tantalum niobium nitride (Ta2NbN3) (P-62c) | GGA-PBEsol | formation energy -1.34 eV per atom
SiSb2Te4 (R-3m) | MS-B86bl (remark: doubtful: it includes the strain energy of another functional's geometry) | formation energy 0.01 eV per atom
PdGeSi (I4mm) | OFR2 | formation energy 0.04 eV per atom
VMo5 (Cmmm) | PET-OMAD-S (machine-learned potential) | formation energy -0.07 eV per atom